Calculated properties

Task: estimate the DFT-PBEsol result for WSbO4 [No. 88] (lattice parameters set to WBiO4 values).
Answer: mean nearest-neighbour distance 1.947 Å and average Sb-site bond length (8 nearest neighbors) 2.462 Å

Task: estimate the DFT-PBE result for TiRuSi [Pnma] (+1.5% shear strain between [001] and [010]).
Answer: mean nearest-neighbour distance 2.491 Å, shortest Ti–neighbor distance in the first coordination shell 2.699 Å and maximum distance from Ti to its first-shell neighbors 3.499 Å

Task: estimate the DFT-PBEsol result for a sheet of WS2 (+0.75% biaxial strain in its plane).
Answer: mean nearest-neighbour distance 2.404 Å, separation of the outermost nuclei along the surface normal 3.120 Å, shortest W–neighbor distance in the first coordination shell 2.404 Å and maximum distance from W to its first-shell neighbors 2.404 Å

Task: estimate the DFT-PBEsol result for Te2SnO6 [No. 14] (lattice parameters set to Te2TiO6 values).
Answer: mean nearest-neighbour distance 1.918 Å and average Sn-site bond length (6 nearest neighbors) 2.056 Å

Task: estimate the rev-vdW-DF2 result for AlBNAs [No. 156] (lattice parameters set to AlBNP values).
Answer: mean nearest-neighbour distance 2.039 Å and average As-site bond length (9 nearest neighbors) 2.675 Å

Q: What does DFT (LDA) give for zinc-blende gallium antimonide (under uniaxial strain of -2.4% in the [001] direction, other dimensions fixed)?
A: The mean nearest-neighbour distance is 2.602 Å, the shortest Ga–neighbor distance in the first coordination shell is 2.602 Å and the maximum distance from Ga to its first-shell neighbors is 2.602 Å.

Q: What does DFT-PBE give for ScGaN2 [R-3m] (on the lattice of ScInN2)?
A: The mean nearest-neighbour distance is 2.297 Å and the average Ga-site bond length (6 nearest neighbors) is 2.289 Å.

Task: estimate the PBE+D3(BJ) result for Pt2SSe3 [No. 10] (under uniaxial strain of -4.5% in the [010] direction, other dimensions fixed).
Answer: mean nearest-neighbour distance 2.441 Å, shortest S–neighbor distance in the first coordination shell 2.390 Å and maximum distance from S to its first-shell neighbors 2.408 Å

Q: What does rev-vdW-DF2 give for TiZrTe4 [P2/m] (+2.4% uniaxial strain along [010], other dimensions held)?
A: The mean nearest-neighbour distance is 2.818 Å, the shortest Ti–neighbor distance in the first coordination shell is 2.806 Å and the maximum distance from Ti to its first-shell neighbors is 2.807 Å.

Task: estimate the DFT-PBE result for ScVPSb [No. 186] (+3.38% [0001]/[11-20] shear strain).
Answer: mean nearest-neighbour distance 2.496 Å, shortest V–neighbor distance in the first coordination shell 2.364 Å and maximum distance from V to its first-shell neighbors 2.403 Å

Task: estimate the PBE+D3(BJ) result for SnTiS4 [No. 10] (lattice parameters set to SnGeS4 values).
Answer: mean nearest-neighbour distance 2.468 Å and average Ti-site bond length (6 nearest neighbors) 2.452 Å

Task: estimate the DFT-PBEsol result for Ni9Al2Ge [P4/mmm] (+2.25% biaxial strain in the (100) plane, other dimensions held).
Answer: mean nearest-neighbour distance 2.513 Å, shortest Ni–neighbor distance in the first coordination shell 2.512 Å and maximum distance from Ni to its first-shell neighbors 2.555 Å

Q: What does DFT-PBEsol give for Pt2AuAg [No. 10] ((001) plane strained biaxially by +1.5%, remaining dimensions unchanged)?
A: The mean nearest-neighbour distance is 2.827 Å, the shortest Au–neighbor distance in the first coordination shell is 2.827 Å and the maximum distance from Au to its first-shell neighbors is 2.855 Å.

Q: What does DFT-r2SCAN give for In2Ga3N5 [R3m] (+1.5% shear strain between [1-100] and [11-20])?
A: The mean nearest-neighbour distance is 1.994 Å, the shortest Ga–neighbor distance in the first coordination shell is 1.922 Å and the maximum distance from Ga to its first-shell neighbors is 2.022 Å.

Task: estimate the DFT-PBEsol result for NbWGeSi3 [No. 38] ((100) plane strained biaxially by +3.6%, remaining dimensions unchanged).
Answer: mean nearest-neighbour distance 2.676 Å, shortest Nb–neighbor distance in the first coordination shell 2.669 Å and maximum distance from Nb to its first-shell neighbors 2.804 Å

Q: What does DFT-PBEsol give for PbSi3CGe3 [No. 25] ((100) plane strained biaxially by +2%, remaining dimensions unchanged)?
A: The mean nearest-neighbour distance is 2.248 Å, the shortest C–neighbor distance in the first coordination shell is 1.958 Å and the maximum distance from C to its first-shell neighbors is 2.055 Å.

Task: estimate the DFT (LDA) result for Li2ClI [R-3m] (-3.6% biaxial strain in the (10-10) plane, other dimensions held).
Answer: mean nearest-neighbour distance 2.574 Å, shortest Cl–neighbor distance in the first coordination shell 2.509 Å and maximum distance from Cl to its first-shell neighbors 2.593 Å

Q: What does DFT-r2SCAN give for ZrTiWSi6 [No. 3] ((001) plane strained biaxially by +1.5%, remaining dimensions unchanged)?
A: The mean nearest-neighbour distance is 2.583 Å, the shortest W–neighbor distance in the first coordination shell is 2.597 Å and the maximum distance from W to its first-shell neighbors is 2.823 Å.

Task: estimate the DFT-PBE result for NbTi3O8 [C2/m] (+2.4% biaxial strain in the (001) plane, other dimensions held).
Answer: mean nearest-neighbour distance 2.010 Å, shortest Nb–neighbor distance in the first coordination shell 2.015 Å and maximum distance from Nb to its first-shell neighbors 2.054 Å

Task: estimate the DFT-PBE result for GeTiCSn [Pmm2] (+1% biaxial strain in the (001) plane, other dimensions held).
Answer: mean nearest-neighbour distance 2.235 Å, shortest C–neighbor distance in the first coordination shell 2.031 Å and maximum distance from C to its first-shell neighbors 2.181 Å

Task: estimate the DFT-PBEsol result for Mo2NbCN2 [No. 6] (lattice parameters set to Ta2NbCN2 values).
Answer: mean nearest-neighbour distance 2.054 Å and average distance from the Mo site to the atoms in its nearest-neighbour shell 2.111 Å

Task: estimate the DFT-r2SCAN result for barium zirconate (BaZrO3) [No. 99] (lattice parameters set to PbZrO3 values).
Answer: mean nearest-neighbour distance 2.254 Å and average Ba-site bond length (4 nearest neighbors) 2.926 Å

Task: estimate the DFT-PBE result for Al2AsSb [No. 160] (+6.75% [1-100]/[0001] shear strain).
Answer: mean nearest-neighbour distance 2.537 Å, shortest Sb–neighbor distance in the first coordination shell 2.627 Å and maximum distance from Sb to its first-shell neighbors 2.691 Å

Task: estimate the DFT-PBEsol result for trigonal Te [P3221] (remark: doubtful).
Answer: mean nearest-neighbour distance 2.904 Å